| Compound | Space group | Theory | ΔHf [eV/atom] |
|---|---|---|---|
| Pd4SiGe3 | Pm | GGA-PBE | -0.46 |